* cubic Ca8 Ni1 in #225: r2SCAN, with independent particles 193 nm k value of the film 1.18, film refractive index at 193 nm 0.74
* tetragonal Ba1 Ge1 Mg1 in #129: r2SCAN+rVV10, with independent particles 193 nm k value of the film 1.86, film refractive index at 193 nm 0.79
* As4SeS2 in R-3m: r2SCAN+rVV10, with independent particles 193 nm k value of the film 1.87, film refractive index at 193 nm 1.06
* hexagonal Mg1 O1 Sc2 in #194: r2SCAN+rVV10, with independent particles 193 nm k value of the film 1.52, film refractive index at 193 nm 0.75, absorber thickness for OD = 3 at λ = 193 nm 76 nm
* trigonal Bi4 Mg5 Nd1 in #164: r2SCAN, with independent particles 193 nm k value of the film 2.12, film refractive index at 193 nm 0.77
* rocksalt mercury selenide in #225: r2SCAN, with independent particles 193 nm k value of the film 1.34, film refractive index at 193 nm 1.21
* hexagonal In1 Zr3 in #194: r2SCAN, with independent particles 193 nm k value of the film 2.17, film refractive index at 193 nm 1.91, absorber thickness for OD = 3 at λ = 193 nm 49 nm
* trigonal Cu2 La1 Sc1 Si2 in #164: r2SCAN, with independent particles 193 nm k value of the film 2.36, film refractive index at 193 nm 1.45, absorber thickness for OD = 3 at λ = 193 nm 46 nm
* Y5Sn3 in P63/mcm: r2SCAN, with independent particles 193 nm k value of the film 2.31, film refractive index at 193 nm 1.29
* monoclinic B2 Ca1 K3 O6 in #12: r2SCAN, with independent particles 193 nm k value of the film 0.08, film refractive index at 193 nm 1.82
* orthorhombic Ir1 Sb1 Sm1 in #62: r2SCAN+rVV10, with independent particles 193 nm k value of the film 2.04, film refractive index at 193 nm 2.14, absorber thickness for OD = 3 at λ = 193 nm 51 nm
* tetragonal La1 Ni2 Sn2 in #139: r2SCAN, with independent particles 193 nm k value of the film 2.31, film refractive index at 193 nm 1.52, absorber thickness for OD = 3 at λ = 193 nm 47 nm
* LiScSiO4 in Pnma: r2SCAN with the gap of HSE06, with independent particles 193 nm k value of the film 0.00, film refractive index at 193 nm 2.07
* monoclinic Al2 In1 P3 in #9: r2SCAN with the gap of HSE06, with independent particles 193 nm k value of the film 2.91, film refractive index at 193 nm 2.01
* cubic Ga1 Pt2 Zn1 in #225: r2SCAN+rVV10, with independent particles 193 nm k value of the film 1.66, film refractive index at 193 nm 2.08, absorber thickness for OD = 3 at λ = 193 nm 63 nm
* monoclinic BiMnO3 (bismuth manganite) in #15: r2SCAN+U with the gap of HSE06, with independent particles 193 nm k value of the film 1.36, film refractive index at 193 nm 2.99